Simulation summary

Crystal & Symmetry & Functional & Result \\
\hline
cubic Rb$_2$BiCuBr$_6$ & Fm$\bar{3}$m & r²SCAN+rVV10 & mean Bader charge (Rb) 0.88 e; mean Bader charge (Bi) 1.43 e; mean Bader charge (Cu) 0.66 e; mean Bader charge (Br) -0.64 e \\
hexagonal La$_3$Rh$_9$Sn$_3$Si$_2$ & P$\bar{6}$2m & r2SCAN meta-GGA & states at the Fermi level per eV per atom of its element (La 5d) 0.18; states at the Fermi level per eV per atom of its element (La 4f) 0.016; states at the Fermi level per eV per atom of its element (Rh 4d) 0.19; states at the Fermi level per eV per atom of its element (Sn 5s) 0.033; states at the Fermi level per eV per atom of its element (Sn 5p) 0.13; states at the Fermi level per eV per atom of its element (Si 3p) 0.12 \\